DFT-r2SCAN run on Li2CaAg2As2 (R-3m), (10-11) surface, 7.5 Å film finished: calculated smallest direct gap = 0.469 eV
DFT-HSE06 run on Sn4IrPt3La2 (C222, #21), V_La⁰ center, cell size N_atoms = 30 finished: density of states within about 0.4 eV of the Fermi level = 0.440 states/eV per atom
HISS run on Ge15Si (Cm) finished: calculated widest gap near the Fermi level = 0.985 eV, calculated gap between filled and empty levels = 0.985 eV
DFT-PBEsol run on Hf2Ti2GeSi7 (C2), Zn substituting for Ge, 1 in 4 finished: substitution energy = 0.97 eV
SCAN+rVV10 run on Hg2Cd3Se5 (Cm, #8), Mg_Cd center (site 2 of 2), sublattice concentration 1/9 (remark: doubtful: it includes the strain energy of another functional's geometry) finished: substitution energy = -1.48 eV
DFT-r2SCAN run on SnAg4Mg2GeSe8 (C2, #5) finished: calculated band gap = 0.84 eV
DFT-r2SCAN run on Al2Ni2TaTiSi2 (Pmm2, #25) finished: density of states within about 0.4 eV of the Fermi level = 0.652 states/eV per atom, shear modulus (Hill average) = 73.93 GPa, Young's modulus (Hill average) = 191.1 GPa, Poisson's ratio (Hill average) = 0.292, longitudinal speed of sound in a polycrystal = 6.032 km/s, transverse speed of sound in a polycrystal = 3.268 km/s
DFT-PBEsol run on SnCuPdCo (P3m1, #156) finished: volume = 15.8 Å³ per atom
DFT (LDA) run on L12 MnNi3 (Pm-3m), Mg substituting for Mn, 25% Mg finished: density of states within about 0.4 eV of the Fermi level = 1.259 states/eV per atom, spin polarisation near the Fermi level = 27.42 %, net spin moment of the cell = 11.24 μB, largest spin moment on one atom = 2.521 μB
DFT-r2SCAN run on AuTi6As2 (P31m, #157), V_Ti⁰ center (11-fold site), 27-atom supercell, elemental reference states (remark: doubtful: a label or description may not fit the structure that was computed) finished: formation energy = 1.58 eV
DFT-r2SCAN run on CoTiSi (C2/m, #12) finished: volume = 14.3 Å³ per atom
r2SCAN+rVV10 run on Bi2AuY (P4/mmm, #123), V_Bi⁰ center, 32-atom supercell, elemental reference states finished: formation energy = 0.13 eV